formula	space group	method	Re εr at 633 nm wavelength	absorptive part ε2 of the complex permittivity for 633 nm light
SnPd4Ba2As3	P-4m2	r2SCAN	-6.0	8.9
WMn2Si	P4/mmm	r2SCAN	19	34
Ga8AuY2	P4/mmm	r2SCAN	-7.9	31
KPt4B4	I4/m	r2SCAN	4.2	13